First-principles data

- Ca₂PtCu [#11]: r2SCAN real part of the dielectric function at 633 nm -2.2, dielectric loss factor ε″ at 633 nm wavelength 14
- InMo₃Se₃ [#176]: r2SCAN density of states at the Fermi level 0.017 per eV per atom
- Ce₆Os₂Pb [#12]: r2SCAN average volume per atom 25.9 A^3/atom
- Sr₂BiMnSe₅ [#36]: r²SCAN+rVV10 DOS(EF) (with SOC) 0.33 per eV per atom